Compound & System & Method & Remark & Result \\
\hline
isolated Ar⁰–Co⁰ atom pair & lowest-lying state found, measured from the free-atom dissociation limit & scalar-relativistic CCSD(T) & not checked against measurements & interatomic potential at 0.6 Å 524.2 eV; interatomic potential at 0.7 Å 286.3 eV; interatomic potential at 0.8 Å 164.6 eV; interatomic potential at 0.9 Å 101.0 eV; interatomic potential at 1 Å 65.57 eV; interatomic potential at 1.1 Å 43.18 eV \\
isolated C⁰–W⁰ atom pair & lowest-lying state found, measured from the free-atom dissociation limit & scalar-relativistic MP2 & not checked against measurements & interatomic potential at 0.2 Å 7054.5 eV; interatomic potential at 0.25 Å 4295.4 eV; interatomic potential at 0.3 Å 2799.7 eV; interatomic potential at 0.35 Å 1888.7 eV; interatomic potential at 0.4 Å 1304.9 eV; interatomic potential at 0.45 Å 925.0 eV \\
isolated Rb⁰–Au⁰ atom pair & lowest-lying state found, measured from the free-atom dissociation limit & scalar-relativistic r²SCAN & not checked against measurements & interatomic potential at 0.35 Å 9940.6 eV; interatomic potential at 0.4 Å 6856.9 eV; interatomic potential at 0.45 Å 4827.5 eV; interatomic potential at 0.5 Å 3428.6 eV; interatomic potential at 0.6 Å 1838.8 eV; interatomic potential at 0.7 Å 1069.0 eV \\
an isolated pair of neutral Se and Ba atoms & lowest electronic state found, relative to the separate atoms & scalar-relativistic LDA & not checked against measurements & interatomic potential at 0.3 Å 10960.5 eV; interatomic potential at 0.35 Å 7455.7 eV; interatomic potential at 0.4 Å 5132.7 eV; interatomic potential at 0.45 Å 3622.5 eV; interatomic potential at 0.5 Å 2650.1 eV; interatomic potential at 0.6 Å 1520.7 eV \\
an isolated pair of neutral F and Cr atoms & lowest electronic state found, relative to the separate atoms & scalar-relativistic r²SCAN & not checked against measurements & interatomic potential at 0.125 Å 10606.8 eV; interatomic potential at 0.15 Å 7709.5 eV; interatomic potential at 0.2 Å 4407.1 eV; interatomic potential at 0.25 Å 2732.4 eV; interatomic potential at 0.3 Å 1816.9 eV; interatomic potential at 0.35 Å 1275.2 eV \\
isolated Fe⁰–Lu⁰ atom pair & lowest-lying state found, measured from the free-atom dissociation limit & scalar-relativistic LDA & not checked against measurements & interatomic potential at 0.3 Å 10110.8 eV; interatomic potential at 0.35 Å 6701.0 eV; interatomic potential at 0.4 Å 4520.0 eV; interatomic potential at 0.45 Å 3123.9 eV; interatomic potential at 0.5 Å 2218.5 eV; interatomic potential at 0.6 Å 1184.6 eV \\
isolated Mg⁰–Y⁰ atom pair & lowest-lying state found, measured from the free-atom dissociation limit & scalar-relativistic LDA & not checked against measurements & interatomic potential at 1.1 Å 66.93 eV; interatomic potential at 1.2 Å 46.49 eV; interatomic potential at 1.3 Å 32.15 eV; interatomic potential at 1.4 Å 22.44 eV; interatomic potential at 1.5 Å 15.72 eV; interatomic potential at 1.6 Å 11.20 eV \\
isolated Mo⁰–Sb⁰ atom pair & lowest-lying state found, measured from the free-atom dissociation limit & scalar-relativistic r²SCAN & not checked against measurements & interatomic potential at 2.4 Å -1.879 eV \\
isolated C⁰–I⁰ atom pair & lowest-lying state found, measured from the free-atom dissociation limit & scalar-relativistic MP2 & not checked against measurements & interatomic potential at 0.5 Å 695.3 eV; interatomic potential at 0.6 Å 400.4 eV; interatomic potential at 0.7 Å 242.0 eV; interatomic potential at 0.8 Å 153.3 eV; interatomic potential at 0.9 Å 99.84 eV; interatomic potential at 1 Å 65.16 eV \\
an isolated pair of neutral Mn and Bi atoms & lowest electronic state found, relative to the separate atoms & scalar-relativistic PBE0 & not checked against measurements & interatomic potential at 0.35 Å 7505.3 eV; interatomic potential at 0.4 Å 5132.1 eV; interatomic potential at 0.45 Å 3636.9 eV; interatomic potential at 0.5 Å 2641.5 eV; interatomic potential at 0.6 Å 1433.0 eV; interatomic potential at 0.7 Å 810.0 eV \\
an isolated pair of neutral In and Xe atoms & lowest electronic state found, relative to the separate atoms & scalar-relativistic MP2 & not checked against measurements; less sure, as one determinant describes the pair poorly & interatomic potential at 0.6 Å 2047.6 eV; interatomic potential at 0.8 Å 764.3 eV \\
isolated H⁰–Os⁰ atom pair & lowest-lying state found, measured from the free-atom dissociation limit & scalar-relativistic CCSD(T) & not checked against measurements; lacks spin-orbit coupling, which matters here & interatomic potential at 0.45 Å 179.1 eV; interatomic potential at 0.5 Å 131.0 eV; interatomic potential at 0.6 Å 72.16 eV; interatomic potential at 0.7 Å 40.72 eV; interatomic potential at 0.8 Å 22.97 eV; interatomic potential at 0.9 Å 12.47 eV \\
an isolated pair of neutral F and S atoms & lowest electronic state found, relative to the separate atoms & scalar-relativistic MP2 & not checked against measurements & interatomic potential at 1.4 Å -2.868 eV \\
isolated Cs⁰–Pt⁰ atom pair & lowest-lying state found, measured from the free-atom dissociation limit & scalar-relativistic MP2 & not checked against measurements; less sure, as one determinant describes the pair poorly & interatomic potential at 0.8 Å 886.8 eV; interatomic potential at 0.9 Å 554.2 eV \\
isolated Ge⁰–Pd⁰ atom pair & lowest-lying state found, measured from the free-atom dissociation limit & scalar-relativistic Hartree-Fock & not checked against measurements & interatomic potential at 1.3 Å 39.49 eV; interatomic potential at 1.4 Å 24.20 eV; interatomic potential at 1.5 Å 14.66 eV; interatomic potential at 1.6 Å 8.668 eV; interatomic potential at 1.8 Å 2.536 eV; interatomic potential at 2 Å 0.214 eV \\
isolated Li⁰–Sr⁰ atom pair & lowest-lying state found, measured from the free-atom dissociation limit & scalar-relativistic PBE0 & not checked against measurements & interatomic potential at 2.4 Å 0.931 eV; interatomic potential at 2.6 Å 0.551 eV; interatomic potential at 2.8 Å 0.138 eV; interatomic potential at 3 Å -0.119 eV \\
isolated Ne⁰–Br⁰ atom pair & lowest-lying state found, measured from the free-atom dissociation limit & scalar-relativistic CCSD(T) & not checked against measurements & interatomic potential at 1.6 Å 6.064 eV; interatomic potential at 1.8 Å 2.970 eV; interatomic potential at 2 Å 1.425 eV; interatomic potential at 2.2 Å 0.668 eV; interatomic potential at 2.4 Å 0.304 eV; interatomic potential at 2.6 Å 0.132 eV \\
an isolated pair of neutral In and Os atoms & lowest electronic state found, relative to the separate atoms & scalar-relativistic r²SCAN & not checked against measurements & interatomic potential at 0.9 Å 451.3 eV; interatomic potential at 1 Å 283.5 eV \\
an isolated pair of neutral C and Ir atoms & lowest electronic state found, relative to the separate atoms & scalar-relativistic PBE0 & not checked against measurements & interatomic potential at 0.2 Å 7285.3 eV; interatomic potential at 0.25 Å 4467.1 eV; interatomic potential at 0.3 Å 2919.3 eV; interatomic potential at 0.35 Å 1967.2 eV; interatomic potential at 0.4 Å 1360.8 eV; interatomic potential at 0.45 Å 967.9 eV \\
isolated Ca⁰–Nb⁰ atom pair & lowest-lying state found, measured from the free-atom dissociation limit & scalar-relativistic ωB97M-V & not checked against measurements & interatomic potential at 0.25 Å 8724.8 eV; interatomic potential at 0.3 Å 5769.3 eV; interatomic potential at 0.35 Å 3999.3 eV; interatomic potential at 0.4 Å 2760.1 eV; interatomic potential at 0.45 Å 1971.0 eV; interatomic potential at 0.5 Å 1454.2 eV \\
isolated H⁰–C⁰ atom pair & lowest-lying state found, measured from the free-atom dissociation limit & scalar-relativistic MP2 & not checked against measurements & interatomic potential at 0.05 Å 1333.6 eV; interatomic potential at 0.07 Å 867.3 eV; interatomic potential at 0.1 Å 535.4 eV; interatomic potential at 0.125 Å 390.2 eV; interatomic potential at 0.15 Å 298.4 eV; interatomic potential at 0.2 Å 190.3 eV \\
isolated Ni⁰–W⁰ atom pair & lowest-lying state found, measured from the free-atom dissociation limit & scalar-relativistic r²SCAN & not checked against measurements & interatomic potential at 0.8 Å 397.5 eV; interatomic potential at 0.9 Å 229.1 eV \\
isolated Li⁰–Mg⁰ atom pair & lowest-lying state found, measured from the free-atom dissociation limit & scalar-relativistic MP2 & not checked against measurements & interatomic potential at 0.6 Å 86.05 eV; interatomic potential at 0.7 Å 52.90 eV; interatomic potential at 0.8 Å 33.83 eV; interatomic potential at 0.9 Å 22.70 eV; interatomic potential at 1 Å 16.03 eV; interatomic potential at 1.1 Å 11.88 eV \\
an isolated pair of neutral Kr and Cs atoms & lowest electronic state found, relative to the separate atoms & scalar-relativistic LDA & not checked against measurements & interatomic potential at 2.2 Å 5.305 eV; interatomic potential at 2.4 Å 2.697 eV; interatomic potential at 2.6 Å 1.310 eV; interatomic potential at 2.8 Å 0.594 eV; interatomic potential at 3 Å 0.239 eV; interatomic potential at 3.25 Å 0.045 eV \\
isolated C⁰–Cr⁰ atom pair & lowest-lying state found, measured from the free-atom dissociation limit & scalar-relativistic PBE0 & not checked against measurements & interatomic potential at 1.4 Å -1.792 eV \\
isolated Al⁰–Au⁰ atom pair & lowest-lying state found, measured from the free-atom dissociation limit & scalar-relativistic LDA & not checked against measurements & interatomic potential at 2 Å -3.503 eV \\
an isolated pair of neutral In and W atoms & lowest electronic state found, relative to the separate atoms & scalar-relativistic Hartree-Fock & not checked against measurements & interatomic potential at 0.4 Å 8055.9 eV; interatomic potential at 0.45 Å 5555.0 eV; interatomic potential at 0.5 Å 3944.7 eV; interatomic potential at 0.6 Å 2146.6 eV; interatomic potential at 0.7 Å 1232.8 eV; interatomic potential at 0.8 Å 725.1 eV \\
isolated He⁰–Ge⁰ atom pair & lowest-lying state found, measured from the free-atom dissociation limit & scalar-relativistic MP2 & not checked against measurements & interatomic potential at 1.3 Å 3.505 eV; interatomic potential at 1.4 Å 2.390 eV; interatomic potential at 1.5 Å 1.658 eV; interatomic potential at 1.6 Å 1.163 eV; interatomic potential at 1.8 Å 0.575 eV; interatomic potential at 2 Å 0.275 eV \\
isolated F⁰–Sc⁰ atom pair & lowest-lying state found, measured from the free-atom dissociation limit & scalar-relativistic CCSD(T) & not checked against measurements & interatomic potential at 0.9 Å 48.11 eV; interatomic potential at 1 Å 28.57 eV; interatomic potential at 1.1 Å 15.98 eV; interatomic potential at 1.2 Å 7.435 eV; interatomic potential at 1.3 Å 1.688 eV; interatomic potential at 1.4 Å -2.005 eV \\
isolated B⁰–Mo⁰ atom pair & lowest-lying state found, measured from the free-atom dissociation limit & scalar-relativistic MP2 & not checked against measurements & interatomic potential at 0.9 Å 56.64 eV; interatomic potential at 1 Å 32.88 eV; interatomic potential at 1.1 Å 18.73 eV; interatomic potential at 1.2 Å 10.16 eV; interatomic potential at 1.3 Å 4.501 eV; interatomic potential at 1.4 Å 1.076 eV \\
isolated Cu⁰–Y⁰ atom pair & lowest-lying state found, measured from the free-atom dissociation limit & scalar-relativistic r²SCAN & not checked against measurements & interatomic potential at 0.6 Å 1011.0 eV; interatomic potential at 0.7 Å 550.9 eV; interatomic potential at 0.8 Å 311.0 eV; interatomic potential at 0.9 Å 184.2 eV; interatomic potential at 1 Å 113.1 eV; interatomic potential at 1.1 Å 70.62 eV \\
isolated Cr⁰–Cu⁰ atom pair & lowest-lying state found, measured from the free-atom dissociation limit & scalar-relativistic ωB97M-V & not checked against measurements & interatomic potential at 1.2 Å 29.78 eV; interatomic potential at 1.3 Å 18.78 eV; interatomic potential at 1.4 Å 11.90 eV; interatomic potential at 1.5 Å 7.361 eV; interatomic potential at 1.6 Å 4.307 eV; interatomic potential at 1.8 Å 0.853 eV \\